DFT results

r2SCAN+rVV10 run on perovskite SrTiO3 with 3 Sr replaced by Ba in a supercell of 4 formula units, lowest arrangement found, (001) film at -3% biaxial strain, space group P4mm (remark: not checked against measurements; for one orientation of the dopants) finished: strain energy relative to the unstrained cell = 76.2 meV per formula unit, mean biaxial stress (negative if compressive) = -7.6 GPa